RPBE gives As migration by the vacancy mechanism in rock-salt ZrN [Fm-3m] (path: the lowest for long-range travel, on N's site, paired with a vacancy of N) (remark: not checked against measurements) a migration energy of 3.40 eV.
r²SCAN predicts that the Mo vacancy on Mo/Si-terminated A15 Mo3Si(211) (most stable termination, unreconstructed) (remark: this method missed its lab check on pure metals' adatoms; a lower path may exist; this ideal face wouldn't be stable in equilibrium) has a migration barrier along [01-1] of 2.85 eV and a diffusion activation energy Q = E_f + Em along [01-1], stoichiometric crystal at 300 °C of 3.41 eV.
PBEsol gives diffusion of the Mo self-interstitial in bulk tetragonal MoSi2 (remark: the same calculation in r2SCAN missed its lab check) an Em of 1.23 eV.
RPBE predicts that a Vac_Al center in ScAl3 [Pm-3m, #221] (remark: the same calculation in r2SCAN missed its lab check on diffusion in compounds) has a migration energy of 0.90 eV and an activation enthalpy of diffusion, ΔHf + ΔHm, at stoichiometry and 300 °C of 1.98 eV.